DD-PBE0 on HSE06 geometries run on magnesium oxide MgO, scandium-for-magnesium substitution next to a scandium-for-magnesium substitution, charge 0, spin 1, about D2h symmetry, nucleus: Mg with 6 O at 2.08 to 2.15 Å, 2.95 Å from the atom with the most spin, mean of 4 alike finished: e²qQ/h for ²⁵Mg = -1.12 MHz, atomic spin population (Voronoi partitioning) = 0.022 electrons